O adsorbed on monolayer Ti on Os/Ru(0001) by PET-MAD (a learned potential) -> adsorption energy of oxygen at a coverage of 1/4 ML -6.17 eV, ΔE_ads(O, 1/4 → 1/2 ML) -6.08 eV, adsorption energy of oxygen on increasing the coverage from 1/2 to 1 ML -5.53 eV, perpendicular O vibrational frequency at 1/4 ML 547 cm-1
O* on +2.5%-strained Pt_ML/Ir/Pt(111) by BEEF-vdW (Quantum ESPRESSO) -> adsorption energy of oxygen at a coverage of 1/4 ML -1.12 eV, ΔE_ads(O, 1/4 → 1/2 ML) -0.778 eV, adsorption energy of oxygen on increasing the coverage from 1/2 to 1 ML -0.0848 eV, perpendicular O vibrational frequency at 1/4 ML 371 cm-1
O adlayer on a monolayer V film atop Ni on Fe(110) under an imposed strain of -0.8% by BEEF-vdW (VASP) -> adsorption energy of oxygen at a coverage of 1/4 ML -4.75 eV, ΔE_ads(O, 1/4 → 1/2 ML) -3.81 eV, adsorption energy of oxygen on increasing the coverage from 1/2 to 1 ML -2.87 eV
O adlayer on a monolayer Re film atop Ir on Pd(111) under an imposed strain of -3.5% by r²SCAN (our DFT code) -> adsorption energy of oxygen at a coverage of 1/4 ML -3.33 eV, ΔE_ads(O, 1/4 → 1/2 ML) -3.34 eV, adsorption energy of oxygen on increasing the coverage from 1/2 to 1 ML -3.08 eV, perpendicular O vibrational frequency at 1/4 ML 554 cm-1
O adsorbed on monolayer Fe on Ni(111) by the mean of r²SCAN and BEEF-vdW -> adsorption energy of oxygen at a coverage of 1/4 ML -3.15 eV, ΔE_ads(O, 1/4 → 1/2 ML) -2.03 eV, adsorption energy of oxygen on increasing the coverage from 1/2 to 1 ML -1.20 eV, Φ(1/4 ML) − Φ(clean) 0.54 eV, perpendicular O vibrational frequency at 1/4 ML 532 cm-1, energy cost of switching the first and second atomic layers with O on the surface 0.25 eV atom⁻¹
O/V(110) (ε = -3%) by BEEF-vdW (VASP, free layers: 2, layers: 4) -> adsorption energy of oxygen at a coverage of 1/4 ML -4.76 eV, Φ(1/4 ML) − Φ(clean) -0.10 eV
O/Zr(0001) (ε = +2%) by the mean of r²SCAN and BEEF-vdW -> adsorption energy of oxygen at a coverage of 1/4 ML -6.12 eV, ΔE_ads(O, 1/4 → 1/2 ML) -5.93 eV, adsorption energy of oxygen on increasing the coverage from 1/2 to 1 ML -5.30 eV, Φ(1/4 ML) − Φ(clean) -0.18 eV, perpendicular O vibrational frequency at 1/4 ML 413 cm-1, energy cost of switching the first and second atomic layers with O on the surface 0.00 eV atom⁻¹
oxygen on -0.5%-strained Al_ML/Mg(0001) by PET-MAD (a learned potential) -> adsorption energy of oxygen at a coverage of 1/4 ML -5.27 eV, ΔE_ads(O, 1/4 → 1/2 ML) -5.66 eV, adsorption energy of oxygen on increasing the coverage from 1/2 to 1 ML -6.31 eV, perpendicular O vibrational frequency at 1/4 ML 230 cm-1